[BEEF-vdW, on RPBE's structures] Co₂₁Al₂B₆ (Fm-3m), (111) facet: O adsorption energy (BEEF-vdW) = -0.55 eV
[BEEF-vdW, on RPBE's structures] ScCo (Pm-3m), (110) facet: O adsorption energy (BEEF-vdW) = -2.29 eV, N adsorption energy (BEEF-vdW) = -1.86 eV, E_ads(N) − E_ads(O) (BEEF-vdW) = 0.43 eV